When GeSi5N8 (I-4) (+2% biaxial strain in the (110) plane) is calculated with GFN1-xTB (tight binding), the CBM effective mass is 0.89 m0.
When Al3As2Sb (#156) (biaxially strained by -1% in the (0001) plane) is calculated with WC, the CBM effective mass is 0.19 m0.
We ran PBEsol on ZnTeO4 (F-43m) and found that its CBM effective mass is 0.28 m0.
When HfZrSnO6 (#156) (pressurized to 5 GPa) is calculated with PBE, the CBM effective mass is 0.72 m0.
When HfGeTe4 (#36) is calculated with PBE, the CBM effective mass is 0.36 m0.
We ran PBE+D3 on ordered ZnS0.75Se0.25 (#6) and found that its CBM effective mass is 0.16 m0.
We ran PBEsol on Sr3Hf2TiO9 (#164) and found that its CBM effective mass is 0.64 m0.
We ran PBEsol on Ta2O5 (#59) (uniaxial strain ε = +1.5% along [010]) and found that its CBM effective mass is 0.42 m0.
When GaBN2 (#156) is calculated with SCAN, the CBM effective mass is 0.35 m0.
We ran PBE on cubic perovskite CsCdF3 and found that its CBM effective mass is 0.41 m0.
We ran LAK on ordered HfSe1.75Te0.25 (#8) (remark: doubtful) and found that its CBM effective mass is 0.41 m0.
When CaCd2P2 (#164) (biaxially strained by -1% in the (0001) plane) is calculated with GLLB-SC, the CBM effective mass is 0.19 m0.
When GaAl2N2P (P21) is calculated with GLLB-SC, the CBM effective mass is 0.26 m0.
We ran PBE on KLuSn2O6 (Amm2) and found that its CBM effective mass is 0.20 m0.
We ran WC on Pb2ZrTiO6 (Pmm2) (remark: doubtful) and found that its CBM effective mass is 0.97 m0.
We ran PBE on InGa2N3 (#186) and found that its CBM effective mass is 0.07 m0.
We ran revPBE on Ba2InNbO6 (#123) (+3% equibiaxial strain in (001), other strain components zero) and found that its CBM effective mass is 0.47 m0.
When AgBi2S3Br (#11) (uniaxial strain ε = -1.2% along [100]) is calculated with MS2, the CBM effective mass is 0.32 m0.
When CsGaSeTe (#69) is calculated with PBEsol, the CBM effective mass is 0.38 m0.
We ran PBE on Li2HfMoO6 (#146) (remark: doubtful) and found that its CBM effective mass is 2.62 m0.
We ran WC on KCdF3 (#221) (using the KZnF3 cell parameters) and found that its CBM effective mass is 0.45 m0.
When ordered Hf0.75Zr0.25O2 (#221) is calculated with PBE+U, the CBM effective mass is 0.89 m0.
When AuScO2 (#194) is calculated with RPBE, the CBM effective mass is 0.63 m0.
We ran PBEsol on Sc2InAlO6 (#8) and found that its CBM effective mass is 0.39 m0.